Cs₂K₃AuO₂Te (space group P-4m2, no. 115), in the K₃Rb₂AuO₂Te lattice by HSE => calculated energy gap 2.4 eV
Hf4Co2Cu (space group R-3m) by PBEsol+DMFT => calculated energy gap 0.0 eV
RuCoAl2 (space group P4/mmm), on the lattice of FeCoAl2 by PBEsol+DMFT => calculated energy gap 0.0 eV
La3Te4 (space group I-43d) by optB88-vdW => calculated energy gap 0.0 eV
Sb₂Ga₂SSe₅ (space group Cm, no. 8), under uniaxial strain of +1.5% in the [001] direction, other dimensions fixed by SCAN+rVV10 => calculated energy gap 0.5 eV
LaInS2 (space group R-3m) by B1WC => calculated energy gap 2.0 eV
LaAg3Sb2 (space group P-3m1), +3.38% shear strain between [1-100] and [11-20] by r²SCAN (remark: doubtful: the gap is so narrow that the bands may be crossed or inverted) => calculated energy gap 0.1 eV
magnesium mercury zinc oxide MgHg₂ZnO₄ (space group Pmm2, no. 25), in the MgCd₂ZnO₄ lattice by rev-vdW-DF2 => calculated energy gap 0.0 eV
Pb₄MnSe₂Te₃ (space group I4mm, no. 107) by TPSSh (remark: not the ground state) => calculated energy gap 0.8 eV
MnWO4 (space group P2/c) by WC => calculated energy gap 0.5 eV
iron cobalt silicide Fe₃CoSi₄ (space group R3, no. 146) by HSE12s => calculated energy gap 0.0 eV
MgIrRuCoC (space group Pmmm, no. 47) by OFR2 => calculated energy gap 0.0 eV